First-principles data

Crystal & Symmetry & System & Functional & Remark & Smallest-magnitude principal value of the ¹⁴N hyperfine tensor [MHz] & Nitrogen-14 hyperfine interaction tensor eigenvalue with the middle absolute value [MHz] & Largest-magnitude principal value of the ¹⁴N hyperfine tensor [MHz] & Core contribution to A$_{iso}$(¹⁴N) [MHz] \\
\hline
β-trisilicon tetranitride & P6$_3$/m, #176 & germanium incorporated on the silicon sublattice neighboring oxygen incorporated on the nitrogen sublattice, charge 0, spin 1/2, on the N site with 3 Si at a mean 1.73 Å, about Cs symmetry, nucleus: N with 3 Si at 1.74 Å, 3.76 Å from the atom with the most spin & HSE06 & this charge is never the stable one & 0.64 & 0.66 & 2.75 & -0.57 \\
α-gallium(III) nitride & - & nickel incorporated on the gallium sublattice, charge -1, spin 1, about C1 symmetry, nucleus: N with 3 Ga at 1.90 to 1.92 Å and 1 Ni at 2.01 Å, 2.01 Å from the atom with the most spin, the higher in isotropic coupling's size of 2 such & HSE06 & - & 6.42 & 6.93 & 11.9 & -1.39 \\
sinoite (disilicon dinitride oxide) & - & iron incorporated on the silicon sublattice, charge -2, spin 2, about C1 symmetry, nucleus: N with 2 Si at 1.64 Å and 1 Fe at 1.98 Å, 1.98 Å from the atom with the most spin, mean of 2 alike & HSE06 & - & 1.72 & 2.44 & 3.73 & -0.47 \\
2H-aluminium nitride & - & carbon incorporated on the nitrogen sublattice neighboring a nitrogen-site vacancy, charge -1, spin 1/2, about Cs symmetry, nucleus: N with 4 Al at 1.87 to 1.89 Å, 4.49 Å from the atom with the most spin & HSE06 & - & 22.5 & 22.7 & 29.9 & -1.93 \\